Calculated properties

Compound  Symmetry  Case  Theory  Remark  Result
AuAg  P$\bar{6}$m2, no. 187  -  vdW-DF  -  electronic density of states near the Fermi level (within about 0.2 eV) 0.283 states/eV per atom
PtTaRu2  Fm-3m  -  SCAN  -  electronic density of states near the Fermi level (within about 0.2 eV) 1.170 states/eV per atom; average electron speed at the Fermi level 3.077 10⁵ m/s
SrNi$_{2}$BiP  I4mm, no. 107  -  GGA-PBEsol  -  electronic density of states near the Fermi level (within about 0.2 eV) 0.777 states/eV per atom
PtPd$_{2}$  I4/mmm, no. 139  -  GGA-PBEsol  -  electronic density of states near the Fermi level (within about 0.2 eV) 2.088 states/eV per atom; average electron speed at the Fermi level 2.839 10⁵ m/s
BaAl4  I4/mmm  at 1 GPa  WC  -  electronic density of states near the Fermi level (within about 0.2 eV) 0.281 states/eV per atom
Ni$_{6}$Si$_{2}$Ge  P$\bar{6}$, no. 174  -  PW91  -  electronic density of states near the Fermi level (within about 0.2 eV) 0.306 states/eV per atom
Co2Pd  P-3m1  -3% biaxial strain in the (0001) plane, other dimensions held  GGA-PBEsol  -  electronic density of states near the Fermi level (within about 0.2 eV) 0.775 states/eV per atom; average electron speed at the Fermi level 4.124 10⁵ m/s; spin polarization near the Fermi level -54.35 %; maximum spin magnetic moment on a single atom 1.698 μ_B; strain-induced change in total energy 40.61 meV per atom; half-trace of the in-plane stress tensor (compression negative) -19.61 GPa
Hf$_{3}$InN$_{4}$  Pm$\bar{3}$m, no. 221  -  r²SCAN  doubtful: the average over energy may be far from the value at the Fermi level itself, and can even change the other way  electronic density of states near the Fermi level (within about 0.2 eV) 0.257 states/eV per atom
ZrW3Si4  Pmm2  +3% shear strain between [001] and [010]  GGA-PBEsol  -  electronic density of states near the Fermi level (within about 0.2 eV) 0.426 states/eV per atom; strain-induced change in total energy 5.976 meV per atom; shearing stress 4.203 GPa
MnFeP$_{2}$S$_{6}$  C2, no. 5  -  optB88-vdW  -  electronic density of states near the Fermi level (within about 0.2 eV) 0.691 states/eV per atom; spin polarization near the Fermi level -7.73 %; maximum spin magnetic moment on a single atom 4.063 μ_B
Ti$_{2}$SSe$_{3}$  P3m1, no. 156  keeping the Mo$_{2}$SSe$_{3}$ lattice  r²SCAN+rVV10  -  electronic density of states near the Fermi level (within about 0.2 eV) 0.201 states/eV per atom
SrZn$_{2}$Sb$_{2}$  P$\bar{3}$m1, no. 164  -  GGA-PBEsol  -  electronic density of states near the Fermi level (within about 0.2 eV) 0.040 states/eV per atom
NbSTe  P$\bar{6}$m2, no. 187  [1$\bar{1}$00], [0001] shear strain component = +3.6%  r²SCAN+rVV10  -  electronic density of states near the Fermi level (within about 0.2 eV) 1.083 states/eV per atom
Co$_{2}$GaAl  P4/mmm, no. 123  biaxially strained by +2% in the (110) plane, cell otherwise fixed  RPBE  -  electronic density of states near the Fermi level (within about 0.2 eV) 0.591 states/eV per atom; average electron speed at the Fermi level 2.397 10⁵ m/s; strain-induced change in total energy 11.33 meV per atom; half-trace of the in-plane stress tensor (compression negative) 7.101 GPa
La2RuAlO6  I4/m  -  MS2  -  electronic density of states near the Fermi level (within about 0.2 eV) 0.340 states/eV per atom; spin polarization near the Fermi level -95.89 %; maximum spin magnetic moment on a single atom 0.733 μ_B
IrNiSi$_{4}$  R$\bar{3}$m, no. 166  -  GGA-PBE  -  electronic density of states near the Fermi level (within about 0.2 eV) 0.238 states/eV per atom
GeSi$_{4}$C$_{5}$  Cm, no. 8  biaxially strained by +4.5% in the (100) plane, cell otherwise fixed  GGA-PBE  -  electronic density of states near the Fermi level (within about 0.2 eV) 0.089 states/eV per atom
SnTiMoTe$_{6}$  Cm, no. 8  -  GGA-PBEsol  doubtful  electronic density of states near the Fermi level (within about 0.2 eV) 0.500 states/eV per atom
AlSb  -  sheet  GGA-PBE  -  electronic density of states near the Fermi level (within about 0.2 eV) 0.469 states/eV per atom
PtNiGeSi  P2$_{1}$, no. 4  under uniaxial strain of -2.25% in the [100] direction  GGA-PBE  -  electronic density of states near the Fermi level (within about 0.2 eV) 0.444 states/eV per atom; strain-induced change in total energy 2.044 meV per atom; uniaxial tensile stress (negative in compression) -1.908 GPa
Hg$_{2}$SnSe$_{2}$Te  Imm2, no. 44  -  r²SCAN  -  electronic density of states near the Fermi level (within about 0.2 eV) 0.279 states/eV per atom
Ti2RuCu  P4mm  -  AM05  -  electronic density of states near the Fermi level (within about 0.2 eV) 0.921 states/eV per atom; average electron speed at the Fermi level 2.734 10⁵ m/s
MoP (molybdenum monophosphide)  P$\bar{6}$m2, no. 187  +2.4% isotropic strain within the (0001) plane  r²SCAN  -  electronic density of states near the Fermi level (within about 0.2 eV) 0.424 states/eV per atom; average electron speed at the Fermi level 5.833 10⁵ m/s
ZrTi3Si3Ge  Pm  -2.4% biaxial strain in the (001) plane  LDA (VWN)  -  electronic density of states near the Fermi level (within about 0.2 eV) 0.332 states/eV per atom